First-principles data

## germanium dangling bond with three silicon neighbors near the interface between SiO2 and relaxed Si0.75Ge0.25(001), 0.6 Å into the Si0.75Ge0.25 from interface 2
HISS results
remark: one site in one model; one charge is only metastable; the same calculation in HSE06 failed its lab check on Si and SiC
trap energy E_T − E_V for the +1/0 transition, with respect to the Si0.75Ge0.25 valence band: -0.14 eV